Computed values

With r2SCAN, we obtain for an In atom (with a share of the trapped electrons; neighbours O at 2.07, 2.20, 2.33 and 2.39 Å; nearest metal In at 2.76 Å; 3.21 Å from the defect) at interstitial H (charge -1; as a hydroxyl; nearest metals In at 2.5 Å, In at 2.5 Å, In at 2.8 Å, Zn at 2.8 Å and In at 3.0 Å) in amorphous phase of InGaZnO₄ (270 K/ps quench) (remark: such values missed their lab check, which had only other elements; a learned potential made the glass; metals trap two of the electrons, and in HSE06 such forms are almost never as stable as charge +1) a QCC C_Q for In-115 of -273 MHz and a η (EFG) of 0.51.